Computed values

compound & space group & theory & CIE L* & a* value & colour coordinate b* & chroma in the CIE L*a*b* colour space \\
\hline
YPd₃Au₄ & I4/mmm & r2SCAN & 78 & -1 & 0.00 & 1 \\
RuPtZnAl & F4̄3m & r2SCAN & 75 & 0.00 & 2 & 2 \\